Computed values

PET-OMat-S (machine-learned potential) run on InMoZr2 (space group P4/mmm) finished: bulk modulus = 109 GPa
DFT (PBEsol) run on YZr2N3 (space group P-3m1) finished: bulk modulus = 235 GPa
HSE06 hybrid DFT run on Rh2Cr (space group Immm) (remark: not the ground state; doubtful) finished: bulk modulus = 286 GPa
SevenNet-0 (machine-learned potential) run on BeAl2SiN4 (space group I-42m) finished: bulk modulus = 199 GPa
MACE-MPA-0+D3(BJ) (machine-learned potential) run on LuGaAl2S6 (space group R3m) finished: bulk modulus = 62 GPa
DFT (PBEsol) run on Y2SSe2 (space group Immm) finished: bulk modulus = 48 GPa
r2SCAN meta-GGA run on Pt4InHf5 (space group C2/m) finished: bulk modulus = 139 GPa
optB88-vdW run on PtAl (space group Pm-3m), at the lattice parameters of ScPt finished: bulk modulus = 59 GPa